bare ruthenium(0001), CF3COOH adsorbed, 1.01 nm² cell; r2SCAN+rVV10; d(C_ads–Ru_surf), shortest: 2.12 Å; d(O_ads–Ru_surf), shortest: 2.05 Å; maximum C-O bond elongation upon adsorption: 13 %; net Bader charge on the adsorbed molecule: -0.82 e